{"formula": "H adatom on Rh(211) already carrying 5.6 CO species/nm²", "case": "1.07 nm² cell", "xc": "rev-vdW-DF2", "q_ads (Bader) [e]": -0.12, "adsorbate-induced work function change [eV]": 0.00, "highest-frequency harmonic mode of the adsorbate [1/cm]": 1362}
{"formula": "SiH₂Cl on Co/Si-terminated CoSi(100) with preadsorbed Cp (1.9 nm⁻²)", "case": "1.56 nm² cell", "xc": "rev-vdW-DF2", "q_ads (Bader) [e]": -0.07, "adsorbate-induced work function change [eV]": 0.13, "highest-frequency harmonic mode of the adsorbate [1/cm]": 2080}
{"formula": "Mo((CH3)3CN)2Cl2 adsorbed on Mo(110) precovered with 2.3 (CH3)3CN per nm²", "case": "1.75 nm² cell", "xc": "rev-vdW-DF2", "remark": "it may split as it lands", "q_ads (Bader) [e]": -1.84, "adsorbate-induced work function change [eV]": -0.45, "highest-frequency harmonic mode of the adsorbate [1/cm]": 3074}
{"formula": "SiH3SiH2SiH2 adsorbed on Si-terminated tetragonal WSi2(112) precovered with 14.5 F per nm²", "case": "1.24 nm² cell", "xc": "rev-vdW-DF2", "remark": "the surface itself rearranges; the layer rearranges into a higher form than its reference, and a lower one may exist; the layer has a lower arrangement that the search missed; may include a further rebuilding of the surface", "q_ads (Bader) [e]": 0.48, "adsorbate-induced work function change [eV]": -0.75, "highest-frequency harmonic mode of the adsorbate [1/cm]": 2174}
{"formula": "aniline adsorbed on Si(111), with one OH on each top Si atom", "case": "coverage 0.87 per nm², intact", "xc": "r²SCAN+rVV10", "remark": "an idealized termination", "adsorbate net charge from Bader analysis [e]": 0.08, "adsorption-induced change in vacuum level, ΔE_vac [eV]": -0.25}
{"formula": "TaCl₅/GaAs(110) adsorption system with a bare substrate", "case": "coverage 0.74 per nm², intact", "xc": "r²SCAN+rVV10", "adsorbate net charge from Bader analysis [e]": -0.29, "adsorption-induced change in vacuum level, ΔE_vac [eV]": 0.20}
{"formula": "atomic I adsorbed on Ru(0001) precovered with 1.9 (MeCp) per nm²", "case": "1.59 nm² cell", "xc": "rev-vdW-DF2", "q_ads (Bader) [e]": -0.23, "adsorbate-induced work function change [eV]": -0.04, "highest-frequency harmonic mode of the adsorbate [1/cm]": 120}
{"formula": "CH₃CH₂CH adsorbed on the Al-terminated Ni₂Al₃(101̄1) surface", "xc": "rev-vdW-DF2", "q_ads (Bader) [e]": -1.32, "change in work function due to adsorption of one adsorbate per 1.21 nm² [eV]": 0.11, "highest-frequency harmonic mode of the adsorbate [1/cm]": 2994}
{"formula": "Al(CH3)3 adsorbed on Al-terminated Al3Ta(110) precovered with 8.6 CH3 per nm²", "case": "1.4 nm² cell", "xc": "rev-vdW-DF2", "remark": "an adsorbed state may be short-lived; it may split as it lands; the layer has a lower arrangement that the search missed", "q_ads (Bader) [e]": -0.01, "adsorbate-induced work function change [eV]": 0.23, "highest-frequency harmonic mode of the adsorbate [1/cm]": 3001}
{"formula": "AlH(CH₃)₂ on Al/Sc-terminated Al₃Sc(111) with preadsorbed Cp (3.0 nm⁻²)", "case": "2.03 nm² cell", "xc": "rev-vdW-DF2", "remark": "the surface itself rearranges; may include a further rebuilding of the surface", "q_ads (Bader) [e]": -0.35, "adsorbate-induced work function change [eV]": 0.20, "highest-frequency harmonic mode of the adsorbate [1/cm]": 3053}
{"formula": "atomic I adsorbed on Si-terminated tetragonal MoSi₂(112) precovered with 9.7 CO per nm²", "case": "1.24 nm² cell", "xc": "rev-vdW-DF2", "remark": "the surface itself rearranges; the layer rearranges into a higher form than its reference, and a lower one may exist; an adsorbed state may be short-lived; the layer has a lower arrangement that the search missed; may include a further rebuilding of the surface", "q_ads (Bader) [e]": -0.39, "adsorbate-induced work function change [eV]": -0.60, "highest-frequency harmonic mode of the adsorbate [1/cm]": 147}
{"formula": "Hf(NMe2)4 adsorbed on bare rutile GeO2(110)", "case": "coverage 0.93 per nm², intact", "xc": "r²SCAN+rVV10", "remark": "at best metastable, as a reacted form is lower in r2SCAN+rVV10", "adsorbate net charge from Bader analysis [e]": 0.64, "adsorption-induced change in vacuum level, ΔE_vac [eV]": -1.40}